{"compound": "Ge(100)-(2×1), with one H on each dimer atom", "system": "F atom (bonded to Ge of the surface; 0.1 Å above the adsorbate-free surface's top heavy atom) of reacted ClF3 (split into ClF (on H) and 2 × F (on Ge)), coverage 0.78 per nm²", "method": "r2SCAN ΔSCF on r2SCAN+rVV10 geometries", "remark": "not checked against measurements; other products may be lower", "F 1s core-electron binding-energy shift relative to molecular ClF₃ in the gas phase, F bound to Cl, mean over 3 atoms [eV]": -4.49, "initial-state term of the F 1s core-level binding-energy shift relative to F with an Cl neighbour in gaseous ClF₃, averaged over 3 such atoms [eV]": -2.32, "final-state effect on the F 1s BE shift, referenced to F bonded to Cl in the gas-phase ClF₃ molecule (average of 3 such atoms) [eV]": -2.17}
{"compound": "adsorbate-free NiAl(110)", "system": "ordered monolayer of the thiol C11H24OS (R-SH → RS* + ½ H2, R = 11-hydroxyundecyl), areal density 3.46 nm⁻², 2-molecule supercell", "method": "rev-vdW-DF2", "remark": "this kind of calculation missed its lab check; such changes were mostly too negative", "work-function modification Δϕ due to the coating [eV]": -1.48}
{"compound": "baddeleyite-type hafnia", "system": "defect pair of Ca incorporated on the Hf sublattice and the H interstitial (Ca(Hf)–Hᵢ), charge 0, spin 1/2, about C1 symmetry, nucleus: O with 1 H at 1.78 Å, 2 Hf at 2.02 to 2.07 Å and 1 Ca at 2.24 Å, 2.76 Å from the atom with the most spin", "method": "HSE06", "remark": "this charge is never the stable one", "isotropic part of the ¹⁷O hyperfine tensor [MHz]": -4.05, "anisotropic ¹⁷O hyperfine coupling constant b (A∥ = a + 2b) [MHz]": -3.39, "¹⁷O CQ [MHz]": 1.70, "η_EFG": 0.25, "atomic spin population (Voronoi partitioning) [electrons]": 0.018, "s contribution to the site's PAW-sphere spin magnetisation [electrons]": 0.001}
{"compound": "AlCl₃(ads) on (Al,Rh)-terminated RhAl(110) with CH₂CHCH₂(ads) already present at 3.0 nm⁻²", "system": "slab cell with a surface area of 1.01 nm²", "method": "optB88-vdW//rev-vdW-DF2", "remark": "the same calculation in rev-vdW-DF2 missed its lab check on clean surfaces", "adsorption energy (negative values indicate binding) [eV]": -2.35}
{"compound": "reaction of Mo(NH₂)₂F₄ with NH₃ to form Mo(NH₂)₃F₃ and HF in the gas phase", "method": "transition-state theory with Eckart tunneling on ωB97M-V//ωB97X-D3(BJ)", "remark": "this method missed its lab check on rates", "log₁₀ reaction probability per collision (100 °C, high-pressure limit)": -12.2, "log₁₀ reaction probability per collision (200 °C, high-pressure limit)": -10.7, "log₁₀ reaction probability per collision (300 °C, high-pressure limit)": -9.6, "log₁₀ reaction probability per collision (400 °C, high-pressure limit)": -8.8}
{"compound": "Sb-substituted R3m InGaZnO₄ (In-site fraction 4%, dopant density 4.9×10²⁰ cm⁻³)", "system": "crystal with separate Ga and Zn layers, neutral dopants in a periodic supercell, undoped r2SCAN lattice parameters, without SOC", "method": "LAK on r2SCAN geometries", "remark": "not checked against measurements; one dopant per cell can't show mixed charge states", "free carriers per dopant in the host bands": 0.00}
{"compound": "Cl on tetragonal MoSi₂(112), Si-terminated and precovered with 1.8 C₆H₆ fragments/nm²", "system": "slab cell with a surface area of 1.65 nm²", "method": "rev-vdW-DF2", "remark": "this method missed its lab check on clean surfaces; an adsorbed state may be short-lived; the clean surface's cell may differ in width", "coverage-induced change in adsorption energy from the clean surface (positive if weaker) [eV]": 0.08}
{"compound": "amorphous phase of In-Ga-Zn-O with 5:1:6 cation stoichiometry", "system": "O atom (of a hydroxyl; neighbours In at 2.24 Å (which has 6 O), In at 2.28 Å (6 O), In at 2.34 Å (6 O); H at 0.996 Å; 1.0 Å from the defect) at interstitial H (charge +1; as a hydroxyl; nearest metals Zn at 2.4 Å, In at 2.5 Å, In at 2.6 Å, In at 2.7 Å and In at 3.0 Å), spectral broadening 1 eV, measured ZnO peak used as the energy calibration standard", "method": "r2SCAN with a full core hole", "remark": "such values missed their lab check; a learned potential made the glass; the structure isn't a minimum in HSE06", "X-ray absorption onset E_onset at the O K edge (0.25 Mb criterion) [eV]": 533.29, "O K-edge absorption centroid position in the 528–548 eV window [eV]": 539.25, "X-ray absorption peak energy Ep (O K edge, 1st of 2 peaks) [eV]": 535.0, "position of the 2nd of 2 oxygen K-edge absorption peaks [eV]": 539.1}